At the r2SCAN level, TaTi₃Zn₂Si₂ (Cmcm) shows a density of states within about 0.4 eV of the Fermi energy of 0.525 states/eV per atom.
At the PBE level, ordered TaMoS₂.₅Se₁.₅ (Pm) (+1% biaxial strain parallel to (001), zero out-of-plane strain) (remark: doubtful) shows a density of states within about 0.4 eV of the Fermi energy of 0.449 states/eV per atom.
According to PBE, TaIr3O8 (Cmmm) (-0.75% uniaxial strain along [001]) (remark: doubtful: the average over energy may be far from the value at the Fermi level itself, and can even change the other way) has a density of states within about 0.4 eV of the Fermi energy of 0.347 states/eV per atom.
According to LDA, Ti2VSnSe8 (P-3m1) (-3.6% biaxial strain in the (0001) plane) has a density of states within about 0.4 eV of the Fermi energy of 0.447 states/eV per atom, a degree of spin polarisation around E_F of 7.39 % and a highest spin magnetic moment among all atomic sites of 0.620 Bohr magnetons.
According to vdW-DF2, CoNi₃Si₈ (Pmmm) (+2% biaxial strain parallel to (001), zero out-of-plane strain) has a density of states within about 0.4 eV of the Fermi energy of 0.239 states/eV per atom.
According to r2SCAN, TaNb2W3C5 (Cm) (+1% biaxial strain in the (010) plane) has a density of states within about 0.4 eV of the Fermi energy of 0.377 states/eV per atom, a total energy per atom referenced to zero strain of 3.756 meV/atom and a half-trace of the in-plane stress tensor (compression negative) of 5.187 GPa.
According to SCAN, Ge11C (P3m1) (-0.8% biaxial strain in the (0001) plane) has a density of states within about 0.4 eV of the Fermi energy of 0.072 states/eV per atom.
According to SCAN, Hf₄ZrNbN₆ (P3m1) (+3% biaxial strain parallel to (0001), zero out-of-plane strain) has a density of states within about 0.4 eV of the Fermi energy of 0.326 states/eV per atom.